Simulation summary

[PBEsol] rhombohedral BaMg2Cu in R3m, no. 160: (ρλ)_avg over directions = 15.13 10⁻¹⁶ Ω m², ρλ figure of merit for basal-plane transport = 12.61 10⁻¹⁶ Ω m², c-axis resistivity–mean free path product = 25.21 10⁻¹⁶ Ω m², νH = 0.311, longitudinal sound velocity vl (polycrystalline) = 3.389 km s⁻¹, aggregate shear-wave velocity VS = 1.773 km s⁻¹
[PBEsol] tetragonal PdAu2Zn in P4mm, no. 99: (ρλ)_avg over directions = 10.49 10⁻¹⁶ Ω m², ρλ figure of merit for basal-plane transport = 11.16 10⁻¹⁶ Ω m², c-axis resistivity–mean free path product = 9.375 10⁻¹⁶ Ω m², νH = 0.405, longitudinal sound velocity vl (polycrystalline) = 3.738 km s⁻¹, aggregate shear-wave velocity VS = 1.494 km s⁻¹